Q: What does LDA give for ZnBi2F12 in P-1?
A: The electron effective mass is 0.73 electron masses.

Q: What does vdW-DF give for YGaN2 in P3m1?
A: The electron effective mass is 0.15 electron masses.

Q: What does MGGAC give for LiCdPSe4 in I-4?
A: The electron effective mass is 1.11 electron masses.

Task: estimate the GGA-PBEsol result for LiBa2Sr2Bi3O12 in Fmmm.
Answer: electron effective mass 0.27 electron masses

Task: estimate the GGA-PBEsol result for Bi2Te2O7 in C2/m (remark: doubtful).
Answer: electron effective mass 0.67 electron masses

Task: estimate the r²SCAN+D3(BJ)-ATM+SOC result for W2S3Te in Cm.
Answer: electron effective mass 0.51 electron masses

Task: estimate the LDA result for Na2CdSTe in P3m1.
Answer: electron effective mass 0.11 electron masses

Task: estimate the vdW-DF3-opt2 result for YBiO4 in C2/c.
Answer: electron effective mass 0.33 electron masses